First-principles data

surface reaction SiH3Cl(ads) → SiH3(ads) + Cl(ads) on Co/Si-terminated CoSi(100) with 13.7 Si adatoms per nm², in-plane cell area 1.17 nm² by harmonic transition-state theory on optB88-vdW//rev-vdW-DF2 (remark: the same calculation in rev-vdW-DF2 missed its lab check on clean surfaces' barriers) → log10 of the forward rate coefficient in s⁻¹ at 200 °C 4.4, log10 of the forward rate coefficient in s⁻¹ at 300 °C 5.6, log10 of the forward rate coefficient in s⁻¹ at 400 °C 6.5, log10 of the reverse rate coefficient in s⁻¹ per surface site at 300 °C, for unit coverages of the reacting species -3.9, log10 of the probability of reaction per surface impingement from the gas at 300 °C -5.8
the aqueous cleavage of the Si-O bond of Si(OSiH3)2(OH)-OH (a cluster model of SiO2) by F⁻ with NH4⁺, 3 further explicit waters, etchant at 1 mol/L, its parts already together, associative path by r²SCAN-D4/SMD//B3LYP-D4 (remark: this method missed its lab check) → TS3 free energy vs. free reactants (H transfer with Si-O bond rupture, 25 °C) 54.8 kJ/mol, Gibbs free energy of the product complex relative to the separated reactants at 25 °C 16.5 kJ/mol
the intermediate in the aqueous oxidation of the Si-H bond of SiH(SiH3)2-H (a cluster model of silicon) by H2O2, 4 further explicit waters, etchant at 1 mol/L, multistep oxidation; at this point: adduct by B3LYP-D4/C-PCM → Si–H distance to the leaving group 1.493 angstrom, new-bond length d(Si–O) 2.128 angstrom, angle subtended at the central atom by the added group and the leaving group 77 degrees
Cl/Ge(001)-(2×1), reaction P(SiH3)3(g) + Cl* → P(SiH3)2* + SiH3Cl(g) (exchange with a surface group; the two bonds swap partners) at a surface Ge atom, A = 2.56 nm² per surface cell by RPBE//r²SCAN+rVV10 (remark: not checked against measurements; includes a rearrangement after desorption) → overall barrier height, largest energy difference between any state and a later, higher one, counting desorption 2.40 eV
bare (010) facet of β-phase Ga2O3, band of the antisymmetric N-C stretch of CH3 bonded to N (mixed with the skeletal bend at Ga bonded to N and three O; one mode per cell) at the reacting site after the step SiMe3(NMe2) → SiMe3* + NMe2*, in-plane cell area of 1.4 nm² by GGA-PBEsol (remark: the product may have lower forms) → avg. bond length (stretching bonds) 1.482 angstrom
GaN(0001) with three OH and one H2O per four outermost Ga atoms, one on each, Si atom (in C5H16NSi, which has no bond to the surface; bonded to 3 C and N) of reacted SiMe3(NMe2) (turned into C5H16NSi (with H from the slab, with no bond to the surface)), adsorption density 0.95 nm⁻² by PBEsol ΔSCF on r²SCAN+rVV10 geometries (remark: its lab check passed, but had no case like this; the slab has an unscreened polarization field; the surface is metastable, as it has a lower form; the slab's own field lowers the top's lines by roughly 0.2 eV against the substrate's; other products may be lower) → Si 2p3/2 core ionization energy (relative to the vacuum level of the surface with no adsorbate, calibrated using one experimental peak) 106.90 eV
bare NiAl(110), ordered monolayer of the alkyne C20H38 (R-C≡CH → RCC* + ½ H2, R = octadecyl) by BEEF-vdW on rev-vdW-DF2 geometries (remark: not checked against measurements; a small difference, which magnifies errors) → ΔE_rxn per additional molecule for a coverage change from 3.46 to 4.33 nm⁻² (exothermic if negative) -3.4 eV
a-InGaO (In:Ga = 3:1), O atom (neighbours In at 2.13 Å (which has 6 O), In at 2.14 Å (5 O), In at 2.19 Å (6 O), In at 2.20 Å (7 O)), no defects, quench #7, broadening = 1 eV, energy calibrated to expt. ZnO peak by LAK with a full core hole on r²SCAN geometries (remark: such values missed their lab check; a learned potential made the glass) → oxygen K-edge XAS onset (0.25 Mb cross-section threshold) 531.83 eV, centre of gravity of the oxygen K-edge X-ray absorption spectrum over 528–548 eV 538.47 eV, X-ray absorption peak energy Ep (O K edge, 1st of 3 peaks) 533.6 eV, position of the 2nd of 3 oxygen K-edge absorption peaks 538.2 eV, energy of the 3rd of 3 absorption maxima at the oxygen K edge 542.0 eV
subsurface N (interstitial) at stepped Ir(211), N adlayer at 5.5 at./nm² (4 at./cell), most weakly held atom buried at its energetically preferred site 2.15–4.3 Å down, rest of the layer still on the surface by rev-vdW-DF2 (remark: this method missed its lab check on pure metals; reference state: metastable, as a structure with two adatoms bonded lies lower) → energy relative to the N adatom 2.52 eV
amorphous In-Ga oxide (In:Ga = 1:1), O atom (bonded to 3 In and 1 Ga; 3.69 Å from the defect) at interstitial H (charge -1; as a hydroxyl; nearest metals Ga at 2.3 Å, Ga at 2.6 Å, In at 2.6 Å, Ga at 2.6 Å and In at 2.7 Å) by r²SCAN (remark: such values missed their lab check; a learned potential made the glass; metals trap two of the electrons, and in HSE06 such forms are almost never as stable as charge +1; includes a lasting rearrangement of the glass) → C_Q (e²qQ/h) of ¹⁷O 2.08 MHz, EFG asymmetry parameter η 0.52
amorphous 2:1:1 indium-gallium-zinc oxide, In atom (bonded to 6 O; 3.95 Å from the defect) at an O vacancy holding two H (charge 0; as two H on metals; the missing O was bonded to 1 In, 2 Ga and 1 Zn; nearest metals Ga at 1.7 Å, Zn at 1.8 Å, In at 2.2 Å, Ga at 3.1 Å and In at 3.7 Å) by r²SCAN (remark: such values missed their lab check, which had only other elements; a learned potential made the glass) → ¹¹⁵In NMR quadrupolar coupling parameter C_Q 129 MHz, EFG asymmetry parameter η 0.45
3C-SiC [F-43m], Ni on Si's site, 3C polytype, charge +1, spin 1/2, about C3v symmetry, nucleus: Si with 4 C at 1.87 to 1.91 Å, 3.08 Å from the atom with the most spin, mean of 6 alike by DD-PBE0 on HSE06 geometries → spin-up minus spin-down electron count in the atom's Voronoi cell 0.001 electrons
the reaction Mo((CH3)3CN)2(N(CH3)2)2* → Mo(CH3C(CH2)(CH3)N)((CH3)3CN)(N(CH3)2)2* + H* on Mo(110) precovered with 9.1 CO per nm², 1.75 nm² cell by rev-vdW-DF2 (remark: this method missed its lab check on clean surfaces' barriers; the barrier may be far too high, as the path may not begin at the reactant's lowest pose; it binds differently on the clean surface) → difference in gas-referenced transition-state energy between the covered and clean surfaces (covered − clean) 4.33 eV
amorphous In-Ga-Zn oxide (In:Ga:Zn = 4:1:1), O atom (neighbours Ga at 1.86 Å (which has 4 O), Zn at 2.02 Å (4 O), In at 2.24 Å (5 O), In at 2.43 Å (6 O); 2.14 Å from the defect) at an O vacancy (charge +2; the missing O was bonded to 2 In and 1 Ga; nearest metals In at 2.0 Å, Ga at 2.1 Å, In at 2.7 Å, Zn at 3.1 Å and Ga at 3.1 Å), 1 eV broadening, energy scale calibrated to ZnO's measured peak by r²SCAN with a full core hole (remark: such values missed their lab check; a learned potential made the glass) → oxygen K-edge XAS onset (0.25 Mb cross-section threshold) 531.78 eV, centre of gravity of the oxygen K-edge X-ray absorption spectrum over 528–548 eV 538.40 eV, X-ray absorption peak energy Ep (O K edge, 1st of 4 peaks) 534.2 eV, position of the 2nd of 4 oxygen K-edge absorption peaks 535.5 eV, energy of the 3rd of 4 absorption maxima at the oxygen K edge 538.2 eV, O K-edge XANES peak energy (peak 4 of 4) 546.9 eV
cubic Y2O3, Ca substitutional on Y (CaY), energetically preferred configuration in each charge state by HSE (remark: not checked against measurements) → relaxation volume at charge -1, Fermi level at the top of the valence band 3.2 Å3, V_rel (q = -1, EF = CBM) -1.4 Å3, linear strain dependence of the formation energy under in-plane biaxial tension on (001), defect charge -1, Fermi level pinned at the valence band edge -31 meV/%, lowest slope of formation energy vs. tensile strain among defect orientations, uniaxial stress along [110], charge -1, Fermi level at the valence band maximum -16 meV/%, strain coefficient of the formation energy (tension positive) for uniaxial loading along [110] with free lateral relaxation, most positive over orientations, charge -1, Fermi level at EV -8 meV/%
zinc-blende GaAs, Se substitutional on As (SeAs), charge state +1 by r²SCAN → ⟨q_Bader⟩ over 4 Ga atoms at 2.6 Å from the defect centre 0.71 e, ⟨q_Bader⟩ over 11 As atoms at 4.0 Å from the defect centre -0.66 e